Calculated properties

Compound	Symmetry	Case	Functional	Result
Zr2N2Te	P63/mmc	-	DFT-HSE06	elastic stiffness constant C$_{33}$ 239.9 GPa; elastic stiffness constant C$_{44}$ 77.28 GPa; Poisson's ratio ν$_H$ in the Hill approximation 0.292; polycrystalline longitudinal elastic wave velocity v$_l$ 5.940 km/s; v$_t$ (polycrystal) 3.220 km/s; elastic-constant Debye temperature T$_D$ 420.2 K
Ba$_2$SrLa$_3$Ca$_6$	I4mm, no. 107	+3% (110) biaxial strain	DFT-r2SCAN	lattice strain Δd/d$_0$ of the (110) planes -2.774 %
SrAl$_2$SnO$_6$	R$\bar{3}$, no. 148	-	MACE-MPA-0+D3(BJ) (machine-learned potential)	elastic stiffness constant C$_{44}$ 30.04 GPa; maximum zone-centre vibrational frequency of the computational cell 614.7 cm^-1; Poisson's ratio ν$_H$ in the Hill approximation 0.289; polycrystalline longitudinal elastic wave velocity v$_l$ 6.605 km/s; v$_t$ (polycrystal) 3.597 km/s; elastic-constant Debye temperature T$_D$ 501.3 K
Mg$_2$CdZnS$_4$	P3m1, no. 156	-	rSCAN	calculated band gap 2.50 eV
Ga$_3$Al$_2$AsP$_4$	Imm2, no. 44	-	DFT-PBEsol	lowest zone-center optical phonon frequency (negative if imaginary) 69.29 cm^-1
CaAuGaAl$_2$	I4mm, no. 107	-	WC	electronic density of states near the Fermi level (within about 0.2 eV) 0.338 states/eV per atom
NiCu$_2$	P$\bar{3}$m1, no. 164	+0.75% [11$\bar{2}$0] uniaxial strain	PBEsol+DMFT	largest lasting magnetic moment of any d shell in the paramagnetic regime 0.200 Bohr magnetons; maximum short-time (τ = 0) d-shell moment 1.000 Bohr magnetons; mass enhancement m*/m 1.744
AgAlSnS$_4$	I$\bar{4}$, no. 82	-	BEEF-vdW	orientationally averaged effective hole mass (harmonic average) 1.913 m_0
MgRhZn	Pm, no. 6	-	vdW-DF2	V/N 16.5 A^3/atom
MgAu$_2$SnTe$_4$	I$\bar{4}$, no. 82	-	DFT-PBEsol	elastic stiffness constant C$_{44}$ 18.40 GPa; Poisson's ratio ν$_H$ in the Hill approximation 0.373; polycrystalline longitudinal elastic wave velocity v$_l$ 3.114 km/s; v$_t$ (polycrystal) 1.401 km/s; elastic-constant Debye temperature T$_D$ 147.8 K
RbNa$_2$H$_3$	Immm, no. 71	-	DFT-HSE06	calculated band gap 4.06 eV
β-Ge$_3$N$_4$	P6$_3$/m, no. 176	under 5 GPa	r2SCAN+D3(BJ)-ATM	calculated band gap 2.99 eV
Pd$_2$CuSn$_4$	R$\bar{3}$m, no. 166	-	MACE-MPA-0 (machine-learned potential)	lowest zone-center optical phonon frequency (negative if imaginary) 46.37 cm^-1
wurtzite-derived Zn$_2$PN$_3$	-	-1% [100] uniaxial strain	DFT-r2SCAN	largest P–ligand distance in the first coordination shell 1.723 angstrom; average strain perpendicular to the loading direction 0.254 %
Ti$_2$WZn	Fm$\bar{3}$m, no. 225	-	PET-OMat-S (machine-learned potential)	formation energy from the elements -0.07 eV per atom
SrLaCuIn	F$\bar{4}$3m, no. 216	fixed SrLaAuIn cell	r2SCAN+SOC	electronic density of states near the Fermi level (within about 0.2 eV) 0.723 states/eV per atom; Fermi velocity averaged over the Fermi surface 4.121 10⁵ m/s